DFT results

r2SCAN meta-GGA gives a nitrogen self-interstitial adjacent to aluminum incorporated on the gallium sublattice in wurtzite gallium nitride in P6_3mc, #186 (charge 0, C1 symmetry, local vibrational mode: the 3rd highest of 6, in a phonon gap) a share of the mode's kinetic energy (on an N 1.37 Å from the defect's N) of 0.29, a share of the mode's kinetic energy (on the defect's Al) of 0.25, a share of the mode's kinetic energy (on the defect's N) of 0.18, a share of the mode's kinetic energy (on a Ga 1.86 Å from the defect's N) of 0.10, a share of the mode's kinetic energy (on a nearby Ga) of 0.02 and a share of the mode's kinetic energy (on an N 1.90 Å from the defect's Al) of 0.02. r2SCAN meta-GGA gives oxygen incorporated on the phosphorus sublattice adjacent to carbon incorporated on the phosphorus sublattice in zinc-blende indium phosphide (charge 0, Cs symmetry, local vibrational mode: the 6th highest of 6, in a phonon gap) (remark: the structure may be metastable in r2SCAN) a share of the mode's kinetic energy (on the defect's O) of 0.78, a share of the mode's kinetic energy (on an In 2.21 Å from the defect's O) of 0.05, a share of the mode's kinetic energy (on an In 2.22 Å from the defect's O, the higher in share of 2 such) of 0.05, a share of the mode's kinetic energy (on an In 2.22 Å from the defect's O, the lower in share of 2 such) of 0.05 and an angle of the motion from a ⟨111⟩ direction (for the defect's O) of 0 degrees. r2SCAN meta-GGA predicts that zirconium incorporated on the aluminum sublattice adjacent to boron incorporated on the aluminum sublattice in 2H-aluminum nitride (charge +1, C1 symmetry, local vibrational mode: the highest of 3 found about its light atoms, in a phonon gap) (remark: the structure may be metastable in r2SCAN; the defect has a further local mode, which wasn't calculated) has a share of the mode's kinetic energy (on the defect's B) of 0.17, a share of the mode's kinetic energy (on an N 1.64 Å from the defect's B) of 0.16, a share of the mode's kinetic energy (on an N 1.67 Å from the defect's B) of 0.10 and a share of the mode's kinetic energy (on an N 1.71 Å from the defect's B) of 0.09.